Computed values

Q: What does r2SCAN give for Rb$_3$LaSb$_2$O$_6$ in P$\bar{3}$m1, trigonal?
A: The volume is 21.4 Å³/atom.

Q: What does r2SCAN+rVV10 give for Cd$_{31}$Be$_8$NbTe$_{40}$ in P1, triclinic?
A: The volume is 31.6 Å³/atom.

Q: What does r2SCAN give for Sc5Sb4S in I4/m?
A: The volume is 23.9 Å³/atom.

Q: What does r2SCAN give for Zr$_{35}$Ti$_{36}$NiAl$_{36}$ in R$\bar{3}$m, rhombohedral?
A: The volume is 18.4 Å³/atom.

Q: What does r2SCAN give for PtZn$_2$Ga in Fm$\bar{3}$m, cubic?
A: The volume is 14.7 Å³/atom.

Q: What does r2SCAN+rVV10 give for CsDyMgTe$_3$ in Cmcm, orthorhombic?
A: The volume is 36.9 Å³/atom.

Task: estimate the r2SCAN result for Mn7GaN in P4mm.
Answer: volume 13.5 Å³/atom

Task: estimate the r2SCAN result for PrBi in Fm-3m.
Answer: volume 35.2 Å³/atom

Q: What does r2SCAN+rVV10 give for NaCl-type scandium monoxide?
A: The volume is 10.9 Å³/atom.

Task: estimate the r2SCAN+rVV10 result for Hg$_7$Cd$_{24}$NbTe$_{32}$ in Cm, monoclinic.
Answer: volume 34.6 Å³/atom

Q: What does r2SCAN give for CaZnO$_2$ in P4/mmm, tetragonal?
A: The volume is 11.8 Å³/atom.

Task: estimate the r2SCAN+rVV10 result for MgHg$_3$S$_4$ in P$\bar{4}$3m, cubic.
Answer: volume 24.8 Å³/atom

Task: estimate the HSE06 result for LaFeTeO6 in P312.
Answer: volume 13.5 Å³/atom

Q: What does r2SCAN give for Sc3Zn3O in Fd-3m?
A: The volume is 15.3 Å³/atom.

Task: estimate the r2SCAN result for Hf$_2$Se$_3$ in Cc, monoclinic.
Answer: volume 22.6 Å³/atom

Task: estimate the r2SCAN result for YTa$_3$N$_6$ in Pmc2$_1$, orthorhombic.
Answer: volume 10.7 Å³/atom